Simulation summary

We ran r2SCAN on Ac₃Al₄Si₆ (P3̄m1) and found that its absorption cross section per unit volume of a small sphere in water from 400 to 700 nm is 12 μm²/μm³ and its absorption cross section per unit volume of a small sphere in water from 700 to 1350 nm is 7.2 μm²/μm³. We ran r2SCAN on Ca₅Ag₃ (P6₃/mcm) and found that its absorption cross section per unit volume of a small sphere in water from 400 to 700 nm is 58 μm²/μm³ and its absorption cross section per unit volume of a small sphere in water from 700 to 1350 nm is 3.7 μm²/μm³. When Pd₃AuSn₂ (Pmc2₁) is calculated with r2SCAN, the absorption cross section per unit volume of a small sphere in water from 400 to 700 nm is 23 μm²/μm³ and the absorption cross section per unit volume of a small sphere in water from 700 to 1350 nm is 5.1 μm²/μm³. We ran r2SCAN on CrIr₅P (P4/mmm) and found that its absorption cross section per unit volume of a small sphere in water from 400 to 700 nm is 9.5 μm²/μm³ and its absorption cross section per unit volume of a small sphere in water from 700 to 1350 nm is 3.2 μm²/μm³. We ran r2SCAN on Ta3Mn (P4/mmm) and found that its absorption cross section per unit volume of a small sphere in water from 400 to 700 nm is 11 μm²/μm³ and its absorption cross section per unit volume of a small sphere in water from 700 to 1350 nm is 4.6 μm²/μm³. When Sc3Pd2Al3 (P-62m) is calculated with r2SCAN, the absorption cross section per unit volume of a small sphere in water from 400 to 700 nm is 18 μm²/μm³ and the absorption cross section per unit volume of a small sphere in water from 700 to 1350 nm is 4.5 μm²/μm³. When LaCoAl (C2/m) is calculated with r2SCAN, the absorption cross section per unit volume of a small sphere in water from 400 to 700 nm is 13 μm²/μm³ and the absorption cross section per unit volume of a small sphere in water from 700 to 1350 nm is 5.5 μm²/μm³. We ran r2SCAN on CaPtAl (Pnma) and found that its absorption cross section per unit volume of a small sphere in water from 400 to 700 nm is 23 μm²/μm³ and its absorption cross section per unit volume of a small sphere in water from 700 to 1350 nm is 5.7 μm²/μm³. We ran r2SCAN on Ba₃Sn₁₁ (Immm) and found that its absorption cross section per unit volume of a small sphere in water from 400 to 700 nm is 13 μm²/μm³ and its absorption cross section per unit volume of a small sphere in water from 700 to 1350 nm is 3.8 μm²/μm³. We ran r2SCAN on SrPd7Sb2P2 (C2/m) and found that its absorption cross section per unit volume of a small sphere in water from 400 to 700 nm is 23 μm²/μm³ and its absorption cross section per unit volume of a small sphere in water from 700 to 1350 nm is 6.7 μm²/μm³. We ran r2SCAN on Mg₄Pd₅Sn (P4/mmm) and found that its absorption cross section per unit volume of a small sphere in water from 400 to 700 nm is 33 μm²/μm³ and its absorption cross section per unit volume of a small sphere in water from 700 to 1350 nm is 2.7 μm²/μm³. When Ir₂NbSi (Cmcm) is calculated with r2SCAN, the absorption cross section per unit volume of a small sphere in water from 400 to 700 nm is 9.1 μm²/μm³ and the absorption cross section per unit volume of a small sphere in water from 700 to 1350 nm is 3.0 μm²/μm³. We ran r2SCAN on DyAgSi (P-62m) and found that its absorption cross section per unit volume of a small sphere in water from 400 to 700 nm is 11 μm²/μm³ and its absorption cross section per unit volume of a small sphere in water from 700 to 1350 nm is 4.0 μm²/μm³. We ran r2SCAN on Na₂Pd₆P (Fm3̄m) and found that its absorption cross section per unit volume of a small sphere in water from 400 to 700 nm is 22 μm²/μm³ and its absorption cross section per unit volume of a small sphere in water from 700 to 1350 nm is 6.0 μm²/μm³. We ran r2SCAN on FeIr₃Al₄ (I4/mmm) and found that its absorption cross section per unit volume of a small sphere in water from 400 to 700 nm is 15 μm²/μm³ and its absorption cross section per unit volume of a small sphere in water from 700 to 1350 nm is 9.2 μm²/μm³. We ran r2SCAN on AgZnGa₅ (C2/c) and found that its absorption cross section per unit volume of a small sphere in water from 400 to 700 nm is 4.9 μm²/μm³ and its absorption cross section per unit volume of a small sphere in water from 700 to 1350 nm is 1.4 μm²/μm³. We ran r2SCAN on YMgAgIn (F4̄3m) and found that its absorption cross section per unit volume of a small sphere in water from 400 to 700 nm is 14 μm²/μm³ and its absorption cross section per unit volume of a small sphere in water from 700 to 1350 nm is 6.4 μm²/μm³. We ran r2SCAN on Co₅Ni (Cmmm) and found that its absorption cross section per unit volume of a small sphere in water from 400 to 700 nm is 14 μm²/μm³ and its absorption cross section per unit volume of a small sphere in water from 700 to 1350 nm is 3.6 μm²/μm³. We ran r2SCAN on MoRhPd₂ (P4mm) and found that its absorption cross section per unit volume of a small sphere in water from 400 to 700 nm is 8.6 μm²/μm³ and its absorption cross section per unit volume of a small sphere in water from 700 to 1350 nm is 2.9 μm²/μm³. When Cu₃Ag (P1̄) is calculated with r2SCAN, the absorption cross section per unit volume of a small sphere in water from 400 to 700 nm is 31 μm²/μm³ and the absorption cross section per unit volume of a small sphere in water from 700 to 1350 nm is 0.82 μm²/μm³. We ran r2SCAN on Mn₂Fe₅Al (I4/mmm) and found that its absorption cross section per unit volume of a small sphere in water from 400 to 700 nm is 13 μm²/μm³ and its absorption cross section per unit volume of a small sphere in water from 700 to 1350 nm is 3.5 μm²/μm³. We ran r2SCAN on LaOsGeSi (P2₁/m) and found that its absorption cross section per unit volume of a small sphere in water from 400 to 700 nm is 12 μm²/μm³ and its absorption cross section per unit volume of a small sphere in water from 700 to 1350 nm is 6.1 μm²/μm³. When FeRuRhSi (F4̄3m) is calculated with r2SCAN, the absorption cross section per unit volume of a small sphere in water from 400 to 700 nm is 8.1 μm²/μm³ and the absorption cross section per unit volume of a small sphere in water from 700 to 1350 nm is 4.0 μm²/μm³. When Sc₃TiC₂Se₂ (P3m1) is calculated with r2SCAN, the absorption cross section per unit volume of a small sphere in water from 400 to 700 nm is 12 μm²/μm³ and the absorption cross section per unit volume of a small sphere in water from 700 to 1350 nm is 3.7 μm²/μm³.